Q: What does r2SCAN+rVV10 give for the etch step (*Si)(*SiH)2SiF + HF(g) + HF(g) → (*Si)(*SiH)SiF2 + *SiH2 + HF(g) (HF breaking the Si-Si chain bond, with a second HF as the proton's relay) on Si(110), with one H on each top Si atom (1.25 nm² cell) (remark: its k-points omit Γ, so the gap may be too wide)?
A: The E_LUMO − E_vac of the slab (after the step, any gaseous product desorbed) is -3.45 eV.